{"compound": "Na2S2O3", "space_group": "P21/c, No. 14", "method": "r2SCAN", "average Bader charge of Na [e]": 0.89, "average Bader charge of S [e]": 1.27, "average Bader charge of O [e]": -1.44}
{"compound": "Ta5Ga2C3", "space_group": "R-3m, No. 166", "method": "r2SCAN", "mean imaginary part of the interband dielectric function from 800 to 2500 nm": 31}
{"compound": "MgPd5Au2", "space_group": "Pbam", "method": "r2SCAN", "average Bader charge of Mg [e]": 1.63, "average Bader charge of Pd [e]": -0.16, "average Bader charge of Au [e]": -0.41}
{"compound": "SrNiGa4", "space_group": "Cmcm, No. 63", "method": "r2SCAN", "atomic volume [Å3/atom]": 18.4}